formula & case & theory & remark & result \\
\hline
Ru(0001) with 1 ML of H in fcc sites & C atom (in C4H9O; bonded to 3 H and C) of reacted butanal (turned into C4H9O (with H from the slab, on Ru)), coverage 0.99 per nm² & r²SCAN on r²SCAN+rVV10 geometries & other products may be lower & Q$_{Bader}$ of C (ground state) 0.03 e \\
isolated neutral Mo–Sb diatomic system & lowest electronic state found, relative to the separate atoms & scalar-relativistic ωB97M-V & not checked against measurements & E$_{int}$ at R = 2.4 Å -1.624 eV \\
cleavage of the In(O$_2$CH)$_2$–O$_2$CH bond in gas-phase In(O$_2$CH)$_3$ & - & r²SCAN-D4//ωB97X-D3(BJ) & not checked against measurements & 0 K bond dissociation energy 3.84 eV \\
aqueous cleavage of the Si-O bond of Si(OH)3-OAs(OH)2 (a cluster model of arsenic-doped oxide) by HF with H3O⁺ & 3 further explicit waters, etchant at 1 mol/L, its parts already together, associative path & ωB97M-V/C-PCM//B3LYP-D4 & this method missed its lab check & fourth transition-state free energy with respect to infinitely separated reactants (silicon–oxygen bond cleavage, 25 °C) 17.4 kJ/mol; free energy of the product complex with respect to the isolated reactants at 25 °C -8.9 kJ/mol \\
planar-constrained hexagonal h-AlN with 8.33% of the cations replaced by La & clamped to the wurtzite phase's (0001) plane at 0% biaxial strain, one quasi-random Al44La4N48 cell & r2SCAN & not checked against measurements & unit-cell parameter a 3.184 Å; unit-cell dimension along the c axis 4.810 Å \\
NH$_2$/NH-terminated amorphous Si$_3$N$_4$ (4.3 NH$_2$/nm², 4.3 NH/nm²) & reaction [C2H3O2]* + RuCp2 → C5H5* + [C2H3O2]Ru(C5H5) (RuCp2 = bis(cyclopentadienyl)ruthenium) at a full inhibitor layer of acetic acid (bound by AcOH + NH2* → C2H3O2* + NH3; 4.3 per nm²), 1.16 nm² cell, gas at 10 Pa & transition-state theory on optB88-vdW//r²SCAN+rVV10 & not checked against measurements; from a constrained structure, not a true saddle; its edge-sharing tetrahedra may be unusually reactive; one patch of a glass that a learned potential made; the slab has a lower form; with estimated vibrations & decadic logarithm of the rate coefficient in s⁻¹ for reaction out of the adsorbed state at 250 °C -33.6 \\
stack of α-In2Se3-type In2S3 (fourfold side down), α-In2Se3-type In2S3 (fourfold side up) and α-In2Se3-type In2S3 (fourfold side up) (bottom to top) in AbBcA BaCcB CbAaC stacking & sites lettered from the bottom, anions in capitals & rev-vdW-DF2 with spin-orbit coupling & not checked against measurements; rough, as the gap is nearly or fully closed & electrostatic potential offset of layer 2 relative to layer 1 (averaged over each layer's atoms, layers labelled from the bottom) -76.6 mV; electrostatic potential offset of layer 3 relative to layer 2 (averaged over each layer's atoms, layers labelled from the bottom) 1122.5 mV \\
indium gallium oxide (amorphous, 1 In per 1 Ga) & In atom (neighbours O at 2.07, 2.10, 2.15, 2.21 and 2.21 Å; nearest metal Ga at 3.15 Å; 2.45 Å from the defect) at an O vacancy (charge +1; the missing O was bonded to 3 In and 1 Ga; nearest metals Ga at 2.1 Å, In at 2.1 Å, In at 2.3 Å, In at 2.5 Å and Ga at 3.3 Å) & r2SCAN & a learned potential made the glass; this form is never the stable one in HSE06 & s-orbital spin population in the atom's PAW sphere 0.007 electrons; p-electron spin moment of the atom within its PAW sphere 0.001 electrons; atomic d spin population ρ$_d$ within the PAW radius 0.001 electrons \\
isolated neutral Xe–Ta diatomic system & lowest electronic state found, classical scattering by the repulsive part of the potential, Ta striking Xe at rest, by laboratory energy & scalar-relativistic r²SCAN & not checked against measurements & nuclear stopping cross-section ε$_n$ at an incident energy of 238 eV 696 eV Å²; nuclear stopping cross-section ε$_n$ at an incident energy of 713 eV 1320 eV Å²; nuclear stopping cross-section ε$_n$ at an incident energy of 2378 eV 2470 eV Å²; nuclear stopping cross-section ε$_n$ at an incident energy of 7135 eV 4160 eV Å² \\
isolated neutral Sc–Cr diatomic system & lowest electronic state found, head-on collision, by centre-of-mass energy & scalar-relativistic MP2 & not checked against measurements; far from CCSD(T), as second order isn't enough & classical turning point at 10 eV 1.299 Å; classical turning point at 30 eV 1.122 Å \\
tetragonal Hf$_{0.5}$Zr$_{0.5}$O$_2$:Ce (P42/nmc, Ce at 12.5% of cations) & clamped to the polar phase's (111) plane at -2% biaxial strain, in its own lowest orientation, one quasi-random Hf14Zr14Ce4O64 cell & PBEsol & the same calculation in r2SCAN+rVV10 missed its lab check; the tetragonal cell is distorted, and is tetragonal only on average & average low-frequency dielectric constant at constant strain 38.0; static ε$_{zz}$ at fixed strain, z along the film normal and the fourfold axis at about 55° to z 42.5; minimum principal static dielectric constant (clamped, constant strain) 21.1; intermediate principal value of the clamped static dielectric tensor 39.2; highest principal static k value at fixed strain 53.6 \\
gas-phase reaction Hf(nBu)(NMe2)3 → HfH(NMe2)3 + C4H8 & C4H8: 1-butene & transition-state theory on CCSD(T)//PBE0-D3(BJ) & not checked against measurements & log10[k∞(200 °C)/s⁻¹] -2.4; log10[k∞(300 °C)/s⁻¹] 0.3; log10[k∞(400 °C)/s⁻¹] 2.2 \\